First-principles data

## amorphous multicomponent oxide with In, Ga and Zn cations in a mole ratio of 2:1:2, nearest metal to an H on metal at an O vacancy holding two H (charge 0)
HSE06 on r²SCAN geometries results
remark: such values missed their lab check, which had only other elements; a learned potential made the glass; some sites include a lasting rearrangement of the glass
size of the quadrupole coupling C_Q of ¹¹⁵In (mean over 4 sites where that is In): 270 MHz
size of the quadrupole coupling C_Q of ¹¹⁵In (lowest of 4 sites where that is In): 122 MHz
size of the quadrupole coupling C_Q of ¹¹⁵In (highest of 4 sites where that is In): 493 MHz
scatter (1σ) of the size of the quadrupole coupling C_Q of ¹¹⁵In (over 4 sites where that is In): 158 MHz

## amorphous In-Ga-Zn oxide (In:Ga:Zn = 3:1:2), metal with a share of the trapped electrons at an O vacancy (charge 0)
LAK on r²SCAN geometries results
remark: such values missed their lab check, which had only other elements; a learned potential made the glass; some sites may ionize in a larger cell; some sites include a lasting rearrangement of the glass
size of the quadrupole coupling C_Q of ¹¹⁵In (mean over the 7 sites where it's bonded to 5 O): 156 MHz

## amorphous In-Ga-Zn oxide (In:Ga:Zn = 10:1:1), metal with a share of the trapped electrons at an O vacancy holding one H (charge -1; with two electrons trapped on metals)
HSE06 on r²SCAN geometries results
remark: such values missed their lab check, which had only other elements; a learned potential made the glass; most sites may ionize in a larger cell; some sites include a lasting rearrangement of the glass; most sites are probably less stable than at charge +1
size of the quadrupole coupling C_Q of ¹¹⁵In (mean over 11 sites where that is In): 257 MHz
size of the quadrupole coupling C_Q of ¹¹⁵In (lowest of 11 sites where that is In): 102 MHz
size of the quadrupole coupling C_Q of ¹¹⁵In (highest of 11 sites where that is In): 503 MHz
scatter (1σ) of the size of the quadrupole coupling C_Q of ¹¹⁵In (over 11 sites where that is In): 111 MHz
size of the quadrupole coupling C_Q of ¹¹⁵In (mean over the 3 sites where it's bonded to 3 O): 154 MHz
size of the quadrupole coupling C_Q of ¹¹⁵In (mean over the 6 sites where it's bonded to 4 O): 274 MHz

## amorphous multicomponent oxide with In, Ga and Zn cations in a mole ratio of 3:2:1, nearest metal to an H on metal at an O vacancy holding one H (charge +1)
LAK on r²SCAN geometries results
remark: such values missed their lab check, which had only other elements; a learned potential made the glass; some sites include a lasting rearrangement of the glass
size of the quadrupole coupling C_Q of ¹¹⁵In (mean over 5 sites where that is In): 205 MHz
size of the quadrupole coupling C_Q of ¹¹⁵In (lowest of 5 sites where that is In): 79 MHz
size of the quadrupole coupling C_Q of ¹¹⁵In (highest of 5 sites where that is In): 340 MHz
scatter (1σ) of the size of the quadrupole coupling C_Q of ¹¹⁵In (over 5 sites where that is In): 105 MHz

## amorphous InGaZnO₄ generated with a cooling rate of 270 K/ps, metal with a share of the trapped electrons at an O vacancy (charge 0)
LAK on r²SCAN geometries results
remark: such values missed their lab check, which had only other elements; a learned potential made the glass; some sites aren't minima in HSE06; some sites include a lasting rearrangement of the glass
size of the quadrupole coupling C_Q of ¹¹⁵In (mean over 28 sites where that is In): 245 MHz
size of the quadrupole coupling C_Q of ¹¹⁵In (lowest of 28 sites where that is In): 112 MHz
size of the quadrupole coupling C_Q of ¹¹⁵In (highest of 28 sites where that is In): 406 MHz
scatter (1σ) of the size of the quadrupole coupling C_Q of ¹¹⁵In (over 28 sites where that is In): 83 MHz
size of the quadrupole coupling C_Q of ¹¹⁵In (mean over the 5 sites where it's bonded to 3 O): 312 MHz
size of the quadrupole coupling C_Q of ¹¹⁵In (mean over the 16 sites where it's bonded to 4 O): 230 MHz

## amorphous multicomponent oxide with In, Ga and Zn cations in a mole ratio of 2:3:1, metal with a share of the trapped electrons at interstitial H (charge -1; with two electrons trapped on metals)
LAK on r²SCAN geometries results
remark: such values missed their lab check, which had only other elements; a learned potential made the glass; most sites may ionize in a larger cell; some sites include a lasting rearrangement of the glass; most sites are probably less stable than at charge +1
size of the quadrupole coupling C_Q of ¹¹⁵In (mean over 7 sites where that is In): 262 MHz
size of the quadrupole coupling C_Q of ¹¹⁵In (lowest of 7 sites where that is In): 168 MHz
size of the quadrupole coupling C_Q of ¹¹⁵In (highest of 7 sites where that is In): 352 MHz
scatter (1σ) of the size of the quadrupole coupling C_Q of ¹¹⁵In (over 7 sites where that is In): 66 MHz

## amorphous In-Ga-O with In:Ga = 3:1, metal with a share of the trapped electrons at an O vacancy (charge 0)
HSE06 on r²SCAN geometries results
remark: such values missed their lab check, which had only other elements; a learned potential made the glass; some sites may ionize in a larger cell; some sites aren't minima in HSE06; some sites include a lasting rearrangement of the glass
size of the quadrupole coupling C_Q of ¹¹⁵In (mean over 16 sites where that is In): 249 MHz
size of the quadrupole coupling C_Q of ¹¹⁵In (lowest of 16 sites where that is In): 121 MHz
size of the quadrupole coupling C_Q of ¹¹⁵In (highest of 16 sites where that is In): 421 MHz
scatter (1σ) of the size of the quadrupole coupling C_Q of ¹¹⁵In (over 16 sites where that is In): 77 MHz
size of the quadrupole coupling C_Q of ¹¹⁵In (mean over the 3 sites where it's bonded to 3 O): 351 MHz
size of the quadrupole coupling C_Q of ¹¹⁵In (mean over the 8 sites where it's bonded to 4 O): 239 MHz

## amorphous multicomponent oxide with In, Ga and Zn cations in a mole ratio of 4:2:3, metal with a share of the trapped electrons at an O vacancy holding one H (charge -1; with two electrons trapped on metals)
HSE06 on r²SCAN geometries results
remark: such values missed their lab check, which had only other elements; a learned potential made the glass; most sites may ionize in a larger cell; some sites include a lasting rearrangement of the glass; most sites are probably less stable than at charge +1
size of the quadrupole coupling C_Q of ¹¹⁵In (mean over 18 sites where that is In): 278 MHz
size of the quadrupole coupling C_Q of ¹¹⁵In (lowest of 18 sites where that is In): 131 MHz
size of the quadrupole coupling C_Q of ¹¹⁵In (highest of 18 sites where that is In): 478 MHz
scatter (1σ) of the size of the quadrupole coupling C_Q of ¹¹⁵In (over 18 sites where that is In): 88 MHz
size of the quadrupole coupling C_Q of ¹¹⁵In (mean over the 6 sites where it's bonded to 3 O): 320 MHz
size of the quadrupole coupling C_Q of ¹¹⁵In (mean over the 3 sites where it's bonded to 3 O and 1 H): 305 MHz

## amorphous multicomponent oxide with In, Ga and Zn cations in a mole ratio of 3:1:1, metal atom (of those within 4 Å) whose 1s level changes most at an O vacancy (charge +2)
HSE06 on r²SCAN geometries results
remark: such values missed their lab check, which had only other elements; a learned potential made the glass; some sites aren't minima in HSE06; some sites include a lasting rearrangement of the glass
size of the quadrupole coupling C_Q of ¹¹⁵In (mean over 10 sites where that is In): 318 MHz
size of the quadrupole coupling C_Q of ¹¹⁵In (lowest of 10 sites where that is In): 124 MHz
size of the quadrupole coupling C_Q of ¹¹⁵In (highest of 10 sites where that is In): 677 MHz
scatter (1σ) of the size of the quadrupole coupling C_Q of ¹¹⁵In (over 10 sites where that is In): 153 MHz
size of the quadrupole coupling C_Q of ¹¹⁵In (mean over the 3 sites where it's bonded to 4 O): 433 MHz
size of the quadrupole coupling C_Q of ¹¹⁵In (mean over the 7 sites where it's bonded to 5 O): 269 MHz

## amorphous multicomponent oxide with In, Ga and Zn cations in a mole ratio of 4:1:1, metal with a share of the trapped electrons at an O vacancy holding one H (charge -1; with two electrons trapped on metals)
r²SCAN results
remark: such values missed their lab check, which had only other elements; a learned potential made the glass; most sites may ionize in a larger cell; some sites aren't minima in HSE06; some sites include a lasting rearrangement of the glass; most sites are probably less stable than at charge +1
size of the quadrupole coupling C_Q of ¹¹⁵In (mean over the 3 sites where it's bonded to 5 O): 191 MHz

## amorphous multicomponent oxide with In, Ga and Zn cations in a mole ratio of 5:1:6, metal atom (of those within 4 Å) whose 1s level changes most at interstitial H (charge +1)
r²SCAN results
remark: such values missed their lab check, which had only other elements; a learned potential made the glass; some sites include a lasting rearrangement of the glass
size of the quadrupole coupling C_Q of ¹¹⁵In (mean over 8 sites where that is In): 211 MHz
size of the quadrupole coupling C_Q of ¹¹⁵In (lowest of 8 sites where that is In): 125 MHz
size of the quadrupole coupling C_Q of ¹¹⁵In (highest of 8 sites where that is In): 284 MHz
scatter (1σ) of the size of the quadrupole coupling C_Q of ¹¹⁵In (over 8 sites where that is In): 65 MHz

## amorphous In-Ga oxide (In:Ga = 1:1), metal with a share of the trapped electrons at an O vacancy (charge 0)
HSE06 on r²SCAN geometries results
remark: such values missed their lab check, which had only other elements; a learned potential made the glass; some sites may ionize in a larger cell; some sites aren't minima in HSE06; some sites include a lasting rearrangement of the glass
size of the quadrupole coupling C_Q of ¹¹⁵In (mean over 17 sites where that is In): 307 MHz
size of the quadrupole coupling C_Q of ¹¹⁵In (lowest of 17 sites where that is In): 172 MHz
size of the quadrupole coupling C_Q of ¹¹⁵In (highest of 17 sites where that is In): 432 MHz
scatter (1σ) of the size of the quadrupole coupling C_Q of ¹¹⁵In (over 17 sites where that is In): 69 MHz
size of the quadrupole coupling C_Q of ¹¹⁵In (mean over the 12 sites where it's bonded to 4 O): 306 MHz
size of the quadrupole coupling C_Q of ¹¹⁵In (mean over the 3 sites where it's bonded to 5 O): 289 MHz